When SrMgRh2Ge2 [P4mm] is calculated with HSEsol, the average DOS within approximately ±0.4 eV of the Fermi level is 0.307 states/eV per atom.